| Crystal | Symmetry | Method | Surface energy [J/m²] |
|---|---|---|---|
| Au2Zn(01-11) surface | #164 | r2SCAN | 0.74 |
| Ta3IrGe2C(1 1 0) surface | #227 | r2SCAN | 1.84 |